Computed values

Q: What does GGA-PBE give for a 2D sheet of TiCl3?
A: The mean nearest-neighbor separation is 2.427 angstrom, the vertical height h between the lowest and highest atoms is 2.818 angstrom, the a-axis lattice constant is 6.098 angstrom and the average distance from the Ti site to its 6 nearest neighbors is 2.427 angstrom.

Q: What does GGA-PBEsol give for Hf5Ti3N8 in C2/m (+5.4% shear strain between [010] and [001])?
A: The mean nearest-neighbor separation is 2.149 angstrom, the shortest Ti–neighbor distance in the first coordination shell is 2.133 angstrom and the longest center-to-vertex distance in the Ti coordination polyhedron is 2.224 angstrom.

Q: What does GGA-PBEsol give for AuNi2Sn in Fm-3m (on the lattice of PdNi2Sn)?
A: The mean nearest-neighbor separation is 2.602 angstrom and the average distance from the Au site to its 8 nearest neighbors is 2.602 angstrom.

Task: estimate the GGA-PBEsol result for ZnSe2 in Pa-3 (on the lattice of CdSe2).
Answer: mean nearest-neighbor separation 2.538 angstrom and average distance from the Zn site to its 6 nearest neighbors 2.789 angstrom

Task: estimate the GGA-PBE result for Mn4GaAlB4 in C2/m (+1.5% biaxial strain in the (010) plane, other dimensions held).
Answer: mean nearest-neighbor separation 2.031 angstrom, shortest Ga–neighbor distance in the first coordination shell 2.376 angstrom and longest center-to-vertex distance in the Ga coordination polyhedron 2.939 angstrom

Task: estimate the PBE+D3(BJ) result for InSbSe2Te in R3m (+2% (0001) biaxial strain, out-of-plane dimension fixed).
Answer: mean nearest-neighbor separation 2.877 angstrom, shortest Se–neighbor distance in the first coordination shell 2.833 angstrom and longest center-to-vertex distance in the Se coordination polyhedron 3.026 angstrom

Task: estimate the GGA-PBE result for GeCO4 in P4/nbm (in the PbCO4 lattice).
Answer: mean nearest-neighbor separation 1.591 angstrom and average distance from the Ge site to its 8 nearest neighbors 2.561 angstrom

Q: What does GGA-PBE give for RuNi in R-3m (+1.5% (0001) biaxial strain, out-of-plane dimension fixed)?
A: The mean nearest-neighbor separation is 2.604 angstrom, the shortest Ru–neighbor distance in the first coordination shell is 2.604 angstrom and the longest center-to-vertex distance in the Ru coordination polyhedron is 2.659 angstrom.